Calculated properties

| crystal | space group | system | method | remark | substitution energy [eV] |
|---|---|---|---|---|---|
| spinel Ni<sub>2</sub>GeO<sub>4</sub> | - | In dopant on a Ni site, 1 in 8 | r2SCAN meta-GGA | - | 0.86 |
| Nb<sub>3</sub>Te<sub>4</sub> | #176 | Bi dopant on a Nb site, 1 in 12 | vdW-DF2 | doubtful: it includes the strain energy of another functional's geometry | 1.95 |
| Ba<sub>2</sub>Au | #139 | La dopant on a Ba site, 1 in 18 | r2SCAN meta-GGA | - | 0.24 |
| β-MoB<sub>2</sub> | - | Sn dopant on a Mo site, 1 in 8 | DFT (PBEsol) | - | 5.18 |
| Al<sub>2</sub>PBi | #122 | Ge dopant on a P site, 1 in 8 | r2SCAN+rVV10 | - | 1.84 |
| MoZn6 | Fm-3m | Au substituting for Zn, 1 in 24 | DFT (PBEsol) | - | 0.31 |
| Ba2Pt6GaGe | R-3m | K substituting for Ba, 1 in 6 | HSE06 hybrid DFT | - | 1.89 |
| Pt<sub>5</sub>Se<sub>9</sub>Te | #1 | Bi dopant on a Pt site (site 5 of 5), 1 in 10 | rVV10 | - | 1.23 |
| Pt<sub>2</sub>Ni<sub>12</sub>Ge<sub>7</sub> | #174 | In dopant on a Ge site (site 1 of 3), 1 in 14 | HSE06 hybrid DFT | doubtful: it includes the strain energy of another functional's geometry | 1.39 |
| Zr<sub>3</sub>MoRu<sub>2</sub>Si<sub>3</sub> | #8 | Nb dopant on a Zr site (site 1 of 2), 1 in 9 | r2SCAN meta-GGA | - | 0.69 |
| Pt<sub>2</sub>SnSi<sub>2</sub> | #194 | Ga dopant on a Sn site, 1 in 8 | BEEF-vdW | - | -0.25 |
| BaPt2P | I41/amd | As substituting for P, 1 in 8 | DFT (PBEsol) | - | 0.62 |